r2SCAN+U+rVV10 run on VOF2 (Ima2, no. 46) finished: mass density = 3.41 g/cc; vs measured: VOF2 (phase not stated): density = 3.396 g/cm³ (293 K, pycnometry)
PET-OMat, by classical dynamics at 300 K run on Li5Mn4O10 (P1, no. 1), temperature: 1600 finished: αL(300 K) from MD with a universal MLIP = 18.5 ×10⁻⁶ K⁻¹
r2SCAN run on Lu2Ir6B (P4/mmm) finished: formation enthalpy = -0.68 eV per atom
r2SCAN run on Li4SiBr8 (P-42m, no. 111) finished: total magnetic moment per atom = 0.00 μB per atom